DFT results

the third transition state in the aqueous cleavage of the Si-O bond of Si(OH)3-OB(OH)3⁻ (a cluster model of borosilicate glass) by H2F3⁻, 3 further explicit waters, etchant at 1 mol/L, associative path; at this point: Si-O breaks | ωB97M-V/SMD//B3LYP-D4 (remark: continuum solvation is poor at so high a charge) | Si-O Wiberg bond order (bond to the leaving group): 0.22 | intrinsic atomic orbital charge on the central Si: 1.94 e | intrinsic atomic orbital charge on the leaving O: -0.75 e
α-cristobalite SiO2(101) with a single-silanol density of 4.9 nm⁻², reaction O-SiMe2(OMe)* + H2O → O-SiMe2(OH)* + MeOH (co-reactant's ligand exchange; following O-H* + SiMe2(OMe)2 → O-SiMe2(OMe)* + MeOH; the grafted Si is bonded to one O of the surface), A_cell = 1.63 nm² | r2SCAN+rVV10 | lower bound on the transition state's imaginary frequency: 280 cm-1